Computed values

Within HSE12, AgAu3Hg2O8 in P-1 (remark: doubtful: it includes the strain energy of another functional's geometry) is found to have a ΔH_mix relative to Ag2HgO4 (I41/a) and Au2HgO4 (I41/a) of -2.399 meV/atom.